Calculated properties

| Crystal | Theory | Largest atomic magnetic moment [μB] | J_s [T] | min(E_non-FM) − E_FM [meV per magnetic atom] |
|---|---|---|---|---|
| dehydrated dioptase (CuSiO3) | r²SCAN+U+rVV10 | 0.71 | 0.00 | -14 |